| Formula | Symmetry | Case | Method | Remark | Result |
|---|---|---|---|---|---|
| Cl adsorbed on clean Si(111)-2×2 (adatom and rest-atom structure), 10.4 atoms/nm² | - | 1.53 nm² surface cell | rev-vdW-DF2//r2SCAN+rVV10 | a rebuilt layer, which a real surface needn't reach; r2SCAN+rVV10 missed its lab check on level shifts | shift of the vacuum level from the unmodified surface (against the potential deep in the slab) 0.98 eV |
| rutile-phase SnO2(110), clean | - | band of the Sn-O stretch of O bonded to Hf and two Sn (mixed with the skeletal bend at Hf bonded to three Cl and three O; skeletal bend at Sn bonded to six O; one mode per cell) at the reacting site after the step HfCl4 → HfCl3* + Cl*, cell area 1.3 nm² | rev-vdW-DF2 | such values missed their lab check in r2SCAN+rVV10; the product may have lower forms; less sure, as it couples to atoms that were held | harmonic wavenumber 455 cm-1 |
| hydrolysis of the Si–O bond of Si(CH3)2(OH)-OH (a low-k organosilicate cluster model) in aqueous solution | - | microsolvated by 3 additional waters, in pure water, associative channel | PBE0-D3(BJ)/SMD//B3LYP-D4 | this method missed its lab check | Gibbs energy barrier at 25 °C (largest rise from the reactants or any minimum reached first) 132.4 kJ/mol; log10 of the Eyring rate per bond in s⁻¹ (25 °C, in pure water) -10.4 |
| elementary step SiH3OC(CH3)(CHC(CH3)(O))(ads) → acac(ads) + SiH3(ads) on the Ir(100) surface | - | acac: acetylacetonate | rev-vdW-DF2 | this method missed its lab check; a lower, chelated state may have been missed; the path may rise further; it probably has a faster way to split; only an estimate, as no saddle converged; a reactant or product has no intact minimum; further bonds break past the saddle | activation barrier from the adsorbed reactant 0.09 eV |
| ferroelectric orthorhombic hafnium oxide | - | F(O)–Y(Hf) pair, charge -1, spin 1/2, on the O site with 3 Hf at a mean 2.10 Å, about C1 symmetry, nucleus: O with 3 Hf at 2.05 to 2.17 Å and 1 Y at 2.91 Å, 2.17 Å from the atom with the most spin | DD-PBE0 on HSE06 geometries | this charge is never the stable one; the electron may be partly the host's own | isotropic ¹⁷O hyperfine coupling a -12.6 MHz; axial ¹⁷O hyperfine coupling b (A∥ = a + 2b) -5.60 MHz; quadrupole coupling eQVzz/h of ¹⁷O 1.77 MHz; net spin on the atom (in its Voronoi cell) 0.071 electrons |
| conversion of [VO(OH)3] to [VO(C4H4O6)(OH)(H2O)2] by uptake of one C4H6O6 molecule in water | - | ligand, in any protonation state: L-tartrate | DLPNO-CCSD(T)/CBS//B3LYP-D4 plus ωB97M-V/SMD solvation with no outer waters | not checked against measurements, and ωB97M-V/SMD's mean absolute error on binding constants is 9.3 log units; a large T1 diagnostic | log10 of the equilibrium constant at 25 °C 0.4 |
| amorphous SiO2 with 4.1 OH per nm² | - | band of the Si-O stretch of OH bonded to Si (the 3rd highest in wavenumber of 3 such; 2 modes per cell) at the reacting site after the step O-SiHCl2* + H2O → O-SiHCl(OH)* + HCl (earlier: SiHCl3 binds at O-H and loses Cl as HCl), 1.5 nm² cell | rev-vdW-DF2 | not checked against measurements; one small patch, and a learned potential made the glass; the product may have lower forms | infrared intensity (per cell, field normal to the surface) 11 km/mol |
| gallium nitride | - | B(Ga)–N(i) pair, charge -1, Cs symmetry, local vibrational mode: the 3rd highest of 10, shared by the defect's N and B | r²SCAN | - | harmonic wavenumber 823 cm-1; harmonic wavenumber (¹⁰B in place of ¹¹B at the defect's B) 835 cm-1; harmonic wavenumber (¹⁵N in place of ¹⁴N at the defect's N) 817 cm-1 |
| Ni2Al3 | P-3m1 | vacancy-assisted Si migration, substitutional on the Al site, paired with V_Al | r²SCAN | not checked against measurements | solute-vacancy binding energy (positive if they attract) 0.17 eV |
| β-Si3N4(0001) with 6.0 NH2 and 6.0 NH per nm² | - | band of the bend of NH bonded to two Si (the 2nd highest in wavenumber of 3 such; one mode per cell) at the reacting site after the step N-H* + SiMe3Cl → N-SiMe2Cl* + CH4, 1.5 nm² cell | r2SCAN+rVV10 | not checked against measurements; the product may have lower forms | infrared intensity (per cell, field normal to the surface) 0.4 km/mol |
| a-In–Ga–Zn–O with cation ratio In:Ga:Zn = 1:3:2 | - | O atom (bonded to 2 Ga and 1 Zn; 2.79 Å from the defect) at an O vacancy (charge +2; the missing O was bonded to 1 In and 2 Ga; nearest metals Ga at 2.4 Å, In at 2.5 Å, Ga at 2.5 Å, Zn at 2.9 Å and Zn at 3.3 Å) | LAK on r2SCAN geometries | such values missed their lab check; a learned potential made the glass | quadrupole coupling C_Q of ¹⁷O 3.52 MHz |
| clean AlN(10-10) | - | N atom (bonded to H and 2 Si, and to Al of the surface; donating an H bond to N) of intact adsorbed SiMe3(NHSiMe3), coverage = 0.59/nm2 | PBEsol ΔSCF on r2SCAN+rVV10 geometries | its lab check passed, but had no case like this; at best metastable, as a reacted form is lower | core-level N 1s binding energy (from the vacuum level of the adsorbate-free surface, calibrated to one measured line) 404.01 eV; core-level N 1s binding-energy shift (relative to the substrate's own line) 2.65 eV |
| reaction Mo((CH3)3CN)2(N(CH3)2)2* → Mo((CH3)3CN)(N(CH3)2)2* + (CH3)3CN* on Mo(321) precovered with 5.4 Al per nm² | - | surface cell area 1.67 nm² | RPBE//rev-vdW-DF2 | the clean surface's value is doubtful | energy of the transition state less that on the clean surface, both relative to the gas 1.16 eV |
| NiGa | Pm-3m | cleavage along the (111) plane, cleaved between atomic layers 0.83 Å apart, one surface Ga-terminated and the other Ni-terminated | r²SCAN | - | traction (at a rigid opening of 1.05 Å) 16.9 GPa; traction (at a rigid opening of 1.4 Å) 14.8 GPa; traction (at a rigid opening of 1.9 Å) 7.43 GPa; traction (at a rigid opening of 2.6 Å) 3.79 GPa; traction (at a rigid opening of 3.6 Å) 1.16 GPa |
| a-In–Ga–Zn–O with cation ratio In:Ga:Zn = 3:2:1 | - | Ga atom (bonded to 4 O; 3.70 Å from the defect) at an O vacancy (charge +2; the missing O was bonded to 1 In, 1 Ga and 2 Zn; nearest metals In at 2.2 Å, Zn at 2.3 Å, Ga at 2.5 Å, Zn at 2.6 Å and In at 3.6 Å) | LAK on r2SCAN geometries | such values missed their lab check; a learned potential made the glass; includes a lasting rearrangement of the glass | quadrupole coupling C_Q of ⁷¹Ga 3.7 MHz |
| aqueous conversion of [WCl(OH)4(H2O)]⁻ (octahedral, triplet) to [WOCl(OH)2(H2O)]⁻ (trigonal bipyramidal, singlet) | - | balanced with H2O(l) | r2SCAN-D4/SMD//B3LYP-D4 with no outer waters | not checked against measurements | standard Gibbs energy change at 25 °C 59.2 kJ/mol |